We ran HSE06 on r2SCAN+rVV10 geometries on monolayer SnSe in the SnS structure (biaxially strained by +1%, initialized in a polar state and then relaxed) (remark: not checked against measurements) and found that its valence band maximum relative to the vacuum above (at 0.78 of the way from Γ to X) is -4.860 eV and its conduction band minimum relative to the vacuum above (at 0.80 of the way from Γ to Y) is -3.120 eV.
We ran binary-encounter-Bethe (BEB) theory on Hartree-Fock orbitals with an ωB97M-V threshold on gaseous GeMe2Br2 (name: dibromodimethylgermane) (remark: not checked against measurements) and found that its total electron-impact ionization cross section at 12 eV is 0.768 Å², its total electron-impact ionization cross section at 15 eV is 3.01 Å², its total electron-impact ionization cross section at 20 eV is 7.12 Å², its total electron-impact ionization cross section at 30 eV is 12.5 Å², its total electron-impact ionization cross section at 50 eV is 16.4 Å² and its total electron-impact ionization cross section at 70 eV is 16.8 Å².
When the reaction O-H* + O-Hf(NEtMe)3* → (O)2Hf(NEtMe)2* + HNEtMe (later ligand exchange; following O-H* + Hf(NEtMe)4 → O-Hf(NEtMe)3* + HNEtMe; the grafted Hf is bonded to two O and one OH of the surface) on amorphous HfO2 surface with an OH density of 6.7 nm⁻² (surface supercell of 1.19 nm²) is calculated with HSE06-D3(BJ)//r2SCAN+rVV10 (remark: r2SCAN+rVV10 missed its lab check on barriers; one patch of a glass that a learned potential made; other bonds change too), the overall barrier (largest rise from any state to a later one, desorption included) is 1.12 eV.
We ran HSE06 ΔSCF on r2SCAN geometries on an O atom (of a hydroxyl; neighbours Zn at 1.99 Å (which has 4 O), In at 2.23 Å (6 O), In at 2.35 Å (7 O); H at 0.969 Å; 0.97 Å from the defect) at interstitial H (charge -1; as a hydroxyl; nearest metals Zn at 2.3 Å, In at 2.6 Å, In at 2.7 Å, In at 3.0 Å and In at 3.0 Å) in a-InGaZnO (In:Ga:Zn = 2:1:1) (remark: a learned potential made the glass; it may ionize in a larger cell; metals trap two of the electrons, and in HSE06 such forms are almost never as stable as charge +1; without the cell's charged background, about 0.2 eV higher per unit of positive charge) and found that its core-level O 1s binding-energy shift (relative to its element's mean in the defect-free film) is 1.73 eV.
When the band of the symmetric B-H stretch of BH2 bonded to two Si (one mode per cell) at the reacting site after the step B2H6(g) → BH3* + BH3(g) (at the two atoms of one dimer (bare Si and bare Si)) on Si(001)-(2×1):H surface (termination intact outside the sites involved) (simulation cell of 2.4 nm²) is calculated with r2SCAN+rVV10 (remark: the product may have lower forms), the harmonic wavenumber is 2513 cm-1, the anharmonic wavenumber (Morse estimate) is 2410 cm-1 and the harmonic wavenumber with D in place of H is 1815 cm-1.
We ran HSE06 ΔSCF on r2SCAN+rVV10 geometries on a C atom (in C2H5; bonded to 2 H and C, and to Al of the surface) of reacted GaEt3 (split into C4H10Ga (on Al and O) and C2H5 (on Al)) on pristine α-Al2O3(0001) (surface coverage 0.73 nm⁻²) (remark: not checked against measurements; other products may be lower) and found that its core-level C 1s binding-energy shift (relative to C bonded to 2 H, C and Ga in gaseous GaEt3) is -1.42 eV.
When polar orthorhombic ZrO2 (space group 29) with cation-site Sr at 3.12% and compensating O vacancies on 1.56% of the O sublattice ((001) film, +2% biaxial strain, Zr31SrO63 SQS cell, homogeneous polarization switching with polar and spacer layers interchanged) is calculated with r2SCAN+rVV10, the volume per cation site (at the transition state) is 35.33 Å³ and the computed band gap (at the transition state) is 4.0 eV.
When one Zn atom on defect-free freestanding single-layer 1H-WS2 is calculated with r2SCAN+rVV10 (remark: this method missed its lab check), the binding energy (at its deepest site, against the free atom, positive if bound) is 0.17 eV, the energy relative to the free atom (at the transition state for passing through) is 6.05 eV, the energy relative to bulk Zn (at its deepest site) is 1.52 eV and the energy relative to bulk Zn (at the transition state for passing through) is 7.74 eV.